Calculations on the (001) face of Y2MnCoSi2C (space group Cm) (outermost layer YSi, subsurface Co) with DFT (r2SCAN) yield a work function Φ of 3.16 eV. Calculations on the (100) surface of Nb5Mn3 (space group P4/mmm) (ending in Nb3Mn over Nb2Mn2) with DFT (r2SCAN) yield a work function Φ of 4.07 eV. Calculations on the (310) face of Zr5BN4 (space group I4/m) (outermost layer Zr5BN4, subsurface Zr5BN4) with DFT (r2SCAN) yield a work function Φ of 2.66 eV. Calculations on the (001) face of SrAg2InGe (space group Imm2) (outermost layer Sr, subsurface Ge) with DFT (r2SCAN) yield a work function Φ of 2.34 eV.